Li2TiCl6 (space group R-3) by SevenNet-l3i5+D3(BJ) (machine-learned potential) → formation energy -1.80 eV per atom
yttrium monoaluminate (space group R-3c), under biaxial strain of +2.4% in the (0001) plane, other dimensions fixed by B3PW91 → calculated electronic band gap 6.80 eV
antiperovskite AlGd3C, -3.6% biaxial strain parallel to (001) by SevenNet-0 (machine-learned potential) → lowest zone-center optical phonon frequency (negative if imaginary) 42.59 cm⁻¹
In2SrSe4 (space group I422) by DFT (r2SCAN) → relative permittivity εr (electronic contribution, averaged over directions) 6.016, static refractive index n(0) averaged over directions 2.453, optical birefringence (extraordinary minus ordinary) 0.351
V2Al3 (space group C2/m), -1% uniaxial strain along [001] by hybrid DFT (HSE06) → DOS near EF (about ±0.2 eV) 0.228 states/eV per atom, elastic strain energy 1.004 meV atom⁻¹, applied uniaxial stress (σ > 0 for tension) -2.129 GPa
Ga4AsSb3 (space group R3m) by DFT (r2SCAN) → a-axis length 4.261 angstrom, unit-cell parameter c 41.71 angstrom, mass per unit volume 5.463 g cm⁻³, mean NN distance 2.577 angstrom
HfBe5 (space group P6/mmm) by rSCAN → DOS near EF (about ±0.2 eV) 0.231 states/eV per atom
AlFe2La (space group R-3m) by hybrid DFT (HSE06) (remark: doubtful) → average volume per atom 21.0 Å³ per atom
BiAgF4 (space group I4_1/amd), under biaxial strain of +2.4% in the (001) plane, other dimensions fixed by hybrid DFT (HSE06) (remark: without LO-TO splitting) → highest Γ-point phonon frequency 402 cm⁻¹
W2MgSi2 (space group P4/mbm) by PET-OMat-S (machine-learned potential) → bulk modulus K 173 GPa
In3B2P2As3 (space group R3m) by DFT (r2SCAN) → formation energy 0.09 eV per atom
Cs2PdSe2 (space group Immm) by RS-DDH+SOC → calculated electronic band gap 2.11 eV